With SG4, we obtain for TaMo3Se7Te (P3m1) a density of states within about 0.4 eV of the Fermi level of 0.241 states/eV per atom.
Calculations on Co2Pt2Ni3Al7 (P4/mmm) (at the lattice parameters of Ir2Pt2Ni3Al7) with HISS yield a density of states within about 0.4 eV of the Fermi level of 0.252 states/eV per atom.
With r2SCAN meta-GGA, we obtain for PdSiTe (Pca21) ((100)-plane biaxial strain: +3%) (remark: doubtful: the average over energy may be far from the value at the Fermi level itself, and can even change the other way) a density of states within about 0.4 eV of the Fermi level of 0.203 states/eV per atom.
Calculations on GeSi5C5Sn (Pmm2) with DFT (PBEsol) yield a density of states within about 0.4 eV of the Fermi level of 0.128 states/eV per atom.
With HISS, we obtain for MnRu4Pb3 (I4/mmm) ((001)-plane biaxial strain: +0.8%) a density of states within about 0.4 eV of the Fermi level of 0.312 states/eV per atom and a largest spin moment on one atom of 4.470 μB.
With GAM, we obtain for HfZrTi2Te8 (P2/m) (-0.75% uniaxial strain along [100]) a density of states within about 0.4 eV of the Fermi level of 0.463 states/eV per atom.
With DFT-LDA, we obtain for ReWSe4 (P-3m1) a density of states within about 0.4 eV of the Fermi level of 0.548 states/eV per atom.
Calculations on AlIn2Sb3 (Imm2) with DFT (PBEsol) yield a density of states within about 0.4 eV of the Fermi level of 0.349 states/eV per atom.
Calculations on Sn2Ge2Pb3 (R3m) with DFT (PBEsol) yield a density of states within about 0.4 eV of the Fermi level of 0.228 states/eV per atom.
With DFT-LDA, we obtain for ZrCoSi (Pnma) ((100)-plane biaxial strain: +3%) a density of states within about 0.4 eV of the Fermi level of 0.760 states/eV per atom.
With HISS, we obtain for Sc4SbS2 (Cmcm) ((001)-plane biaxial strain: -3%) a density of states within about 0.4 eV of the Fermi level of 0.370 states/eV per atom, an energy relative to the unstrained cell of 18.39 meV/atom and a mean in-plane stress, positive in tension of -4.922 GPa.
Calculations on La12Sn3Al (P4/mmm) with DFT (PBEsol) yield a density of states within about 0.4 eV of the Fermi level of 1.177 states/eV per atom, a shear modulus (Hill average) of 26.41 GPa, a Young's modulus (Hill average) of 66.78 GPa, an elastic constant C11 of 71.31 GPa, an elastic constant C12 of 35.17 GPa and an elastic constant C13 of 34.98 GPa.